First-principles data

Calculations on one triplet O2 molecule in low-density a-SiO2 (most stable site in a single supercell, center 3.13 Å from the nearest unperturbed host atom, shortest guest–host distance d(O–O) = 3.13 Å, static) with r²SCAN+rVV10 (remark: the glass is a bond-switching model; the search can miss sites where the gas takes an electron or reacts) yield a highest harmonic vibrational wavenumber of the guest in the rigid glass of 1640 cm-1, a 2nd largest harmonic wavenumber of the guest species with the host immobilized of 70 cm-1, a 3rd highest harmonic frequency of the guest (host atoms fixed) of 60 cm-1, an ω_harm of the guest (4th highest mode, fixed host) of 40 cm-1 and an ω_harm of the guest (5th highest mode, fixed host) of 30 cm-1.